compound; method; remark; thermochemical reaction threshold ΔE(0 K) [eV]
gas-phase dissociative electron attachment e⁻ + Ga(vinyl)2 → Ga(vinyl) + C2H3⁻; B2GP-PLYP-D3(BJ)//ωB97X-D3(BJ); not checked against measurements; 1.19